Calculated properties

Li3Tm4Te8 (P-3m1), (0001) surface, another cut by r2SCAN+rVV10 => surface energy 0.54 J/m²
GaRhZr4 (I422) by DFT-r2SCAN => E_form -0.55 eV/atom